Calculated properties

Compound  Symmetry  System  Method  Remark  Result
Zn4Pt5Sc  P4/mmm  -  vdW-DF-C09  doubtful: it includes the strain energy of another functional's geometry  formation energy -0.70 eV/atom
trigonal dilithium hexafluorozirconate  -  (11-20) surface plane, 10.0 Å film  PBEsol  -  surface energy 0.65 J/m2
CuPt2  R-3m  (0001) surface plane, 13.2 Å film  r2SCAN  -  density of states within about 0.2 eV of the Fermi level 0.911 states/eV per atom
ZnEuSbF  P4/nmm  (100) surface plane, 8.5 Å film  r2SCAN  doubtful: it includes the strain energy of another functional's geometry  surface energy 0.64 J/m2
AlW4Se8  F-43m  (001) surface plane, 10.1 Å film  r2SCAN  -  surface energy 0.35 J/m2
chalcopyrite CdGeP2  I-42d  Ni substituting for Ge, 1 in 8  PET-OMat-S (machine-learned potential)  -  substitution energy 1.09 eV
AuPt2Sr6  P-31m  (11-20) surface plane, 7.4 Å film  HISS  doubtful: it includes the strain energy of another functional's geometry  surface energy 0.58 J/m2
Au2Sn  I4/mmm  (101) surface, 10.2 Å film  LDA  doubtful: it includes the strain energy of another functional's geometry  surface energy 0.83 J/m2
Ti2Hf2GeSi7  C2  Vac_Si⁰ (next to 3 Hf, 5 Si and 2 Ti), 24-atom cell  vdW-DF3-opt1  -  density of states within about 0.4 eV of the Fermi level 0.480 states/eV per atom
Nb2Ta3HfN6  P3m1  Vac_Nb⁰ (site 2 of 2), 48-atom cell  r2SCAN  -  mean outward shift of the defect site's first shell of neighbours 0.044 Å; largest shift of a host atom 0.083 Å
RhSn2  I4/mcm  (101) surface, 4.2 Å film  BEEF-vdW  -  work function 4.69 eV
Co2B2O5  P-1  In substituting for Co (site 2 of 2), 1 in 8  r2SCAN  -  net spin moment of the cell 20 μB; largest spin moment on one atom 2.624 μB
Al3NiTi12  P4/mmm  Ge_Al (site 2 of 2), 1 in 6  PBEsol  -  substitution energy -0.82 eV
Be4KAs3  P4/mmm  Vac_As⁰ (8-fold site), 32-atom cell, from the pure elements  PET-OMat-S (machine-learned potential)  -  formation energy 2.68 eV
Cs2LiFeCl6  -  (110) film, about 14 Å thick, with I for the outermost Cl  HSE06  -  calculated band gap 0.00 eV
Ti2Hf2N3  C2/m  (001) surface plane, 10.1 Å film  r2SCAN  -  calculated band gap 0.00 eV
Ti9Sc2Al25  C2  far pair  rVV10  -  density of states within about 0.4 eV of the Fermi level 0.576 states/eV per atom
ZrMo2O8  C2/c  -  LDA  -  calculated band gap 2.87 eV
FeZr6Si2  P31m  Vac_Zr⁰ (14-fold site), 27-atom cell  HSE06  -  density of states within about 0.4 eV of the Fermi level 0.732 states/eV per atom
NiPt3Co4  Immm  (010) surface plane, 9.3 Å film  r2SCAN  -  magnetic moment 1.25 μB/atom
Al6Ru  Cmcm  Pb_Al (site 3 of 3), 1 in 24  PET-OMAD-S (machine-learned potential)  -  substitution energy 1.75 eV
NiCoFeMn  I-4m2  (100) surface plane, 3.5 Å film  r2SCAN  doubtful: it includes the strain energy of another functional's geometry  surface energy 1.69 J/m2
Ga2Fe6B  P-62m  -  PBEsol  -  magnetic moment 1.38 μB/atom
Cu5Ag  Amm2  (010) surface plane, 3.9 Å film  r2SCAN+D3(BJ)  doubtful: it includes the strain energy of another functional's geometry  surface energy 1.95 J/m2
Ga3Ag8Ba3  P-1  Vac_Ag⁰ (next to 4 Ag, 5 Ba and 1 Ga), 28-atom cell  PBEsol  -  density of states within about 0.4 eV of the Fermi level 0.487 states/eV per atom
Cu2LaMgSi2  C2/m  Mg_Si⁰, 24-atom cell, from the pure elements  PBEsol  doubtful: it relaxed to a cell whose proportions differ from the given one's by over 8%  formation energy 1.51 eV
Ga2Ni2RuFeMn2  P-4m2  -  HISS  -  magnetic moment 1.53 μB/atom
LiH2AsOF6  Imma  Ag_Li, 1 in 4  r2SCAN  -  substitution energy 4.14 eV
Ga4InAg3Sr2  P-4m2  -  r2SCAN  -  density of states within about 0.4 eV of the Fermi level 0.441 states/eV per atom
GaInSe3  C2/m  Vac_Se⁰ (2-fold site), 30-atom cell  LDA  -  calculated widest gap near the Fermi level 0.326 eV; calculated gap between filled and empty levels 0.326 eV
Al2In4NP5  Pm  Si_Al (site 2 of 2), 1 in 4  PET-OMat-S (machine-learned potential)  -  substitution energy 1.18 eV
ordered Hf0.75Ti0.25Se2  -  Vac_Se⁰ (site 2 of 4) in a sheet, 36-atom cell, from the pure elements  MACE-MPA-0 (machine-learned potential)  -  formation energy 1.71 eV